Calculated properties

Compound	Space group	Method	Remark	Result
Na2ThBr5Cl	Cm	HSE06+D3(BJ)	-	hole effective mass (harmonic mean over directions) 1.207 m_0; GH 7.22 GPa; Young's modulus (Voigt–Reuss–Hill average) 18.51 GPa; maximum phonon frequency at Γ (simulation cell) 259.6 cm-1; ΔE_mix vs. P-31m Na2ThBr6 and P-31m Na2ThCl6 1.551 meV/atom; Poisson's ratio (Hill) 0.282
Ra4S3O	C2/m, No. 12	r2SCAN	-	hole effective mass (harmonic mean over directions) 0.552 m_0; maximum phonon frequency at Γ (simulation cell) 269.5 cm-1; ΔE_mix vs. P63/mmc RaO and P63/mmc RaS 87.97 meV/atom
InSiO3	P-31m, No. 162	PBEsol	-	hole effective mass (harmonic mean over directions) 0.973 m_0; GH 54.65 GPa; Young's modulus (Voigt–Reuss–Hill average) 143.0 GPa; elastic tensor component C11 237.8 GPa; elastic tensor component C12 96.25 GPa; elastic tensor component C13 75.26 GPa
Ga2Se5	C2/m, No. 12	HSE06+D3(BJ)	-	hole effective mass (harmonic mean over directions) 0.349 m_0; GH 19.77 GPa; Young's modulus (Voigt–Reuss–Hill average) 48.03 GPa; Poisson's ratio (Hill) 0.215
Zn2GeSiN4	I-42m, No. 121	MVS	-	hole effective mass (harmonic mean over directions) 1.253 m_0
InGaAl2Sb4	P-42m, No. 111	r2SCAN	-	hole effective mass (harmonic mean over directions) 0.133 m_0
CsRbLa2O4	P-6m2, No. 187	PBEsol	-	hole effective mass (harmonic mean over directions) 1.546 m_0; GH 31.52 GPa; Young's modulus (Voigt–Reuss–Hill average) 82.37 GPa; elastic tensor component C11 153.8 GPa; elastic tensor component C12 59.00 GPa
Ca2SiGe3O10	P-1, No. 2	r2SCAN	-	hole effective mass (harmonic mean over directions) 2.607 m_0; maximum phonon frequency at Γ (simulation cell) 900.6 cm-1; ΔE_mix vs. C2/c CaGe2O5 and C2/c CaSi2O5 27.09 meV/atom
ordered InTe0.5S0.5	Pmn21, No. 31	AK13	-	hole effective mass (harmonic mean over directions) 0.535 m_0
BAl2P2As	P3m1, No. 156	r2SCAN	-	hole effective mass (harmonic mean over directions) 0.322 m_0
Cu2ScAlCl8	C2	PBEsol+D3(BJ)-ATM	doubtful	hole effective mass (harmonic mean over directions) 4.382 m_0
Ca3SrNb2O9	P-3m1, No. 164	r2SCAN	doubtful	hole effective mass (harmonic mean over directions) 1.897 m_0